Q: What does LDA give for monoclinic NiAgCu₄ [Pm] (remark: doubtful: it includes the strain energy of another functional's geometry)?
A: The ΔEf is 0.1 eV atom⁻¹.

Q: What does rev-vdW-DF2 give for hexagonal Ga₂InBN₄ [P6̄m2]?
A: The atomic volume is 15 Å^3/atom.

Q: What does LDA give for cubic Mg₃Y₂As₄ [P4̄3m] (+0.75% biaxial strain parallel to (001))?
A: The atomic volume is 28 Å^3/atom.

Q: What does PBE give for orthorhombic InCuO [Aem2] (-3% uniaxial strain parallel to [100])?
A: The longest In–X distance (X = first-shell neighbor) is 2.566 angstrom and the average transverse strain is 1.490 %.